[r2SCAN+rVV10 shifted to the HSE06 gap] C18H48GeSi3Sn [R3]: onset of direct absorption at 1 per μm = 5.65 eV, calculated onset above band gap = 0.17 eV, onset of direct absorption at 10 per μm = 5.90 eV, direct absorption at 589 nm = 0.00 per μm, efficiency of an ideal solar cell 0.5 μm thick by direct absorption = 0.0 %
[r2SCAN+rVV10 shifted to the HSE06 gap] Cs5F2O4Sb [Amm2]: onset of direct absorption at 1 per μm = 5.17 eV, calculated onset above band gap = 0.49 eV, onset of direct absorption at 10 per μm = 5.58 eV, direct absorption at 589 nm = 0.00 per μm, efficiency of an ideal solar cell 0.5 μm thick by direct absorption = 0.0 %